Calculated properties

When MgPd2Au8 (space group Immm) is calculated with r²SCAN, the unscreened plasma energy of the conduction electrons is 6.05 eV, the minimum unscreened ħω_p over polarizations is 5.84 eV, the plasmonic FOM (−Re ε/Im ε) at 633 nm is 0.48, the absorptance averaged over the solar spectrum in the opaque limit is 33 %, the T_vis of a 10 nm film is 32 % and the hyperbolic bandwidth is 0.00 eV.

When YIn2F4 (space group I4/mmm) is calculated with r²SCAN, the unscreened plasma energy of the conduction electrons is 4.65 eV, the minimum unscreened ħω_p over polarizations is 0.04 eV, the lowest volume plasmon energy Ep is 4.78 eV, the onset of interband transitions is 0.65 eV, the width of the transparency window above the plasmon is 4.83 eV and the plasmonic FOM (−Re ε/Im ε) at 633 nm is 3.7.